Computed values

Q: What does HSE06-D3(BJ)//r2SCAN+rVV10 give for the reaction O-WF5* + H2Se → O-WF4(SeH)* + HF (co-reactant's ligand exchange; following O-H* + WF6 → O-WF5* + HF; the grafted W is bonded to one O of the surface) on SiO₂(101) (α-cristobalite, 4.9 single silanols/nm²) (1.63 nm² supercell)?
A: The calculated gap of the thin slab with its surface states (before the step) is 4.51 eV, the highest occupied level of the slab (before the step, relative to vacuum) is -9.41 eV, the lowest unoccupied level of the slab (before the step, relative to vacuum) is -4.90 eV, the calculated gap of the thin slab with its surface states (at the transition state) is 3.36 eV, the calculated gap of the thin slab with its surface states (after the step, with any gaseous product gone) is 2.97 eV and the highest occupied level of the slab (after the step, with any gaseous product gone, relative to vacuum) is -7.87 eV.

Q: What does HSE06-D3(BJ)//r2SCAN+rVV10 give for the etch step (*Ge)GeH2Cl → *GeCl + GeH2(g) (GeH2 leaving) on Ge(111), with one H on each top Ge atom (1.25 nm² cell) (remark: its k-points omit Γ, so the gap may be too wide)?
A: The calculated gap of the thin slab with its surface states (before the step) is 1.82 eV, the highest occupied level of the slab (before the step, relative to vacuum) is -5.11 eV, the lowest unoccupied level of the slab (before the step, relative to vacuum) is -3.29 eV, the calculated gap of the thin slab with its surface states (after the step, with any gaseous product gone) is 1.82 eV, the highest occupied level of the slab (after the step, with any gaseous product gone, relative to vacuum) is -5.18 eV and the lowest unoccupied level of the slab (after the step, with any gaseous product gone, relative to vacuum) is -3.36 eV.

Task: estimate the HSE06-D3(BJ)//r2SCAN+rVV10 result for the reaction GeCl3* + H* → GeCl2* + HCl(g) (elimination from an adsorbed fragment; the group's Cl leaves with the other site's H) at two bonded surface atoms (Si-GeCl3 and Si-H) on otherwise hydrogen-terminated Si(110) surface (1.25 nm² supercell) (remark: its k-points omit Γ, so the gap may be too wide).
Answer: calculated gap of the thin slab with its surface states (before the step) 2.50 eV, highest occupied level of the slab (before the step, relative to vacuum) -6.24 eV, lowest unoccupied level of the slab (before the step, relative to vacuum) -3.74 eV, calculated gap of the thin slab with its surface states (after the step, with any gaseous product gone) 2.24 eV, highest occupied level of the slab (after the step, with any gaseous product gone, relative to vacuum) -6.07 eV and lowest unoccupied level of the slab (after the step, with any gaseous product gone, relative to vacuum) -3.83 eV

Task: estimate the HSE06-D3(BJ)//r2SCAN+rVV10 result for the etch step (*N)2(*NH)SiH + H2O(g) → (*N)(*NH)SiH(OH) + *NH (H2O breaking the Si-N back bond (to *N)) on β-Si₃N₄(0001) surface with 6.0 Si-H and 6.0 NH groups per nm² (1.50 nm² surface cell).
Answer: calculated gap of the thin slab with its surface states (before the step) 4.92 eV, highest occupied level of the slab (before the step, relative to vacuum) -5.74 eV, lowest unoccupied level of the slab (before the step, relative to vacuum) -0.82 eV and calculated gap of the thin slab with its surface states (with the products adsorbed) 4.97 eV